DFT results

r2SCAN on HSE06 geometries predicts that the Fe interstitial next to the H interstitial (Fe(i)–H(i)) in Si (charge 0, spin 3/2, about Cs symmetry, nucleus: Si with 3 Si at 2.36 to 2.42 Å and 1 Fe at 2.44 Å, 2.44 Å from the atom with the most spin) has a Voronoi atomic spin population ρ of 0.137 electrons.